Calculations on Sc₂CuGa₂ (space group C2/m) with r2SCAN (remark: metallic, and in good metals electrons carry most of the heat) yield a bulk over shear modulus of 1.65, a longitudinal sound speed of 5.60 km/s, a transverse sound speed of 3.24 km/s, a mean sound speed of 3.60 km/s, a Debye temperature of 410 K and a minimum lattice thermal conductivity of 0.98 W/(m K).
With r2SCAN+rVV10, we obtain for Cu6NbVTe8 (space group P-42m) a calculated band gap with spin-orbit coupling of 0.72 eV.
Calculations on VFeAu (space group I4mm) with r2SCAN yield a unscreened plasma energy of free electrons of 4.02 eV, a least unscreened plasma energy over polarisations of 2.74 eV, a lowest plasmon of 12.25 eV, a sunlight absorbed by an opaque piece of 43 %, a daylight through a 10 nm film of 17 % and a width of hyperbolic range of 0.00 eV.
With r2SCAN+rVV10, we obtain for Na₃SbTe₃ (space group P2₁3) a field gradient Vzz (Sb) of -14.1 ×10²¹ V/m², a field gradient's asymmetry (Sb) of 0.00, a quadrupole coupling size (Sb) of 185 MHz, a highest NQR line (Sb) of 55.6 MHz, a field gradient Vzz (Te) of 50.6 ×10²¹ V/m² and a field gradient's asymmetry (Te) of 0.13.